HSE06 gives O-deficient site (V_O) with added N close to the a-SiO2/a-InGaZnO4 interface (in the amorphous InGaZnO4, 0.7 Å away from interface 2) (remark: one site in one model; this method missed its lab check) a transition level above valence band of amorphous InGaZnO4 (+2/+1) of 1.46 eV.

HSE06 gives Al on Ga's site near the interface of amorphous Al2O3 on amorphous InGaZnO4 (2.2 Å into the amorphous InGaZnO4 from interface 1) (remark: one site in one model; includes a wider rearrangement of the stack; this method missed its lab check) a transition level above valence band of amorphous InGaZnO4 (+2/0) of 1.39 eV.